First-principles data

crystal  space group  method  electron density of states mass [m_e]  effective density of conduction states at 300 K [per cm³]  distance to the next conduction band [eV]  hole mass [m_e]  hole density of states mass [m_e]  effective density of valence states at 300 K [per cm³]
C11H12ClF3N2O2RuS  P-1, #2  r2SCAN+rVV10  6.3  4e+20  0.12  17  12  9.9e+20
Cs3RbK4Br8  R-3m, #166  r2SCAN+rVV10  0.38  6e+18  0.62  3.8  5.0  2.8e+20
rubidium ditungstate  Pbam, #55  DFT-r2SCAN  2.6  1e+20  0.00  3.2  9.2  7e+20
Cs4Re6Se13  C2/c, #15  r2SCAN+rVV10  2.1  7.6e+19  0.09  1.9  2.1  7.6e+19